Q: What does r2SCAN+rVV10 give for the reaction O-H* + (O)2InMe* → (O)3In* + CH4 (later ligand exchange; following O-H* + InMe3 → O-InMe2* + CH4 and then O-H* + O-InMe2* → (O)2InMe* + CH4; the grafted In is bonded to two O of the surface) on amorphous SiO2 surface with an OH density of 4.1 nm⁻² (1.45 nm² slab cell) (remark: may be largely strain; one patch of a glass that a learned potential made)?
A: The length of the new In-O bond in the product is 2.01 Å.

Q: What does r2SCAN+rVV10 give for the reaction O-H* + In(NMe2)3 → O-In(NMe2)2* + HNMe2 (first ligand exchange) on hydroxylated wurtzite ZnO(0001), with 5.6 bridging OH per nm² (1.08 nm² cell) (remark: the polar slab has an unscreened field)?
A: The length of the new In-O bond in the product is 2.13 Å.